Computed values

Q: What does hybrid DFT (HSE06) give for PbHgS2 [P3m1]?
A: The calculated direct gap E_g,dir is 1.285 eV.